* Al4CuNi2Co in R-3m: HSE06 density of states within about 0.4 eV of the Fermi level 0.261 states/eV per atom
* Sn2Ge5C in Pm, neutral vacancy on the germanium sublattice (site 4 of 5), 32-atom supercell: r2SCAN density of states within about 0.4 eV of the Fermi level 0.205 states/eV per atom
* PtAg7 in Fm-3m: r2SCAN+SOC density of states within about 0.4 eV of the Fermi level 0.234 states/eV per atom
* Ba8Sb5Te in I-4: HSEsol density of states within about 0.4 eV of the Fermi level 0.650 states/eV per atom
* Al3ZnAg4Ca2 in P-4m2, neutral vacancy on the silver sublattice (site 3 of 3), 30-atom supercell: LDA density of states within about 0.4 eV of the Fermi level 0.488 states/eV per atom
* C15 Co2Nb, lead-on-niobium substitution, 1 out of 8: rSCAN density of states within about 0.4 eV of the Fermi level 1.393 states/eV per atom
* Al2PtRu in P4/mmm: optB88-vdW density of states within about 0.4 eV of the Fermi level 0.193 states/eV per atom
* V3Ti2Si4 in P21/c: r2SCAN density of states within about 0.4 eV of the Fermi level 0.494 states/eV per atom